According to SOGGA, the neutral silver self-interstitial (Ag_i) in LaYAgZn (P4mm) (32-atom cell, chemical potentials of the pure elements) (remark: doubtful: it includes the strain energy of another functional's geometry) has a formation energy of 0.93 eV.